DFT results

| Crystal | Symmetry | Theory | Result |
|---|---|---|---|
| orthorhombic Ta2SiC | Immm | PET-MAD-S 1.6 (machine-learned potential) | Voigt–Reuss–Hill shear modulus 54.32 GPa; Hill-averaged Young's modulus 144.7 GPa; Hill-averaged Poisson ratio 0.332; polycrystalline longitudinal elastic wave velocity vl 4.360 km/s; vt (polycrystal) 2.187 km/s; θD^el 298.2 K |
| trigonal LiInSb | P-3m1 | r2SCAN | crystal density 4.861 g/cc; mean nearest-neighbor separation 2.833 Å; a-axis lattice constant 4.552 Å; lattice constant c 9.273 Å; average of the 7 shortest interatomic distances from the Sb site 2.879 Å |